| formula | space group | system | functional | remark | isotropic part of the zinc-67 hyperfine coupling [MHz] | b(⁶⁷Zn) (hyperfine convention A∥ = a + 2b) [MHz] |
|---|---|---|---|---|---|---|
| wurtzite ZnO | P63mc | Al on Zn's site next to Cu on Zn's site, charge +1, spin 1/2, about Cs symmetry, nucleus: Zn with 4 O at 1.96 to 1.97 Å, 3.28 Å from the atom with the most spin, mean of 2 alike | r²SCAN on HSE06 geometries | the isotropic part lacks core polarization | -2.14 | 0.28 |